Simulation summary

Calculations on a Si DB backed by three O atoms near the Si(001)/SiO2 interface (3.1 Å into the amorphous SiO2 from interface 1, total charge 0, reaction: Si• + HCl → Si-Cl + H) with HISS (remark: one path at one site in one model; not checked against measurements) yield an activation barrier in the forward direction of 0.59 eV, a backward barrier of 1.01 eV and an energy difference between final and initial states, E_f − Ei of -0.41 eV.